Calculated properties

Compound, Symmetry, System, Theory, Result
Ti3SiC, #63, -, r²SCAN, volume 13.5 Å³/atom
AuPd3Ca2, #166, -, r²SCAN, volume 19.4 Å³/atom
Sc3HfN4, Cmmm, -, r²SCAN, energy of formation -2.18 eV/atom
SrCaI4, Cmmm, no spin, r²SCAN+rVV10, theoretical least direct gap 3.93 eV